Calculated properties

formula; space group; method; calculated E_gap [eV]
cubic Cu3Al4PaO12; Im-3, no. 204; HSE06; 0.8